Computed values

Compound & Case & Functional & Remark & Result \\
\hline
gas-phase dissociative ionization e⁻ + Y(OH)(OEt)2 → Y(OH)(OEt)⁺ + OEt + 2 e⁻ & - & PBE0-D3(BJ)//ωB97X-D3(BJ) & not checked against measurements; a structure keeps a stray imaginary mode & 0 K thermochemical threshold energy 9.98 eV \\
the aqueous oxidation of the Si-Si bond of SiF3-SiH3 (a cluster model of silicon) by H2O2 with F⁻ & 3 further explicit waters, etchant at 1 mol/L, its parts already together, an alternative to the lowest path found, multistep oxidation & DLPNO-CCSD(T)/CBS//B3LYP-D4 plus ωB97M-V/SMD solvation & this method missed its lab check & Gibbs energy of activation at 25 °C taken as the largest increase from the reactants or any preceding minimum 32.5 kJ mol⁻¹ \\